RPBE on r2SCAN geometries predicts that Nb on Ni's site in amorphous Ni55W45 (mean over sites) (remark: not checked against measurements; a learned potential made the glass; only 1 site gave a value; sites were chosen for an easy hop of the host's atom) has a migration barrier into a neighboring Ni vacancy of 0.07 eV.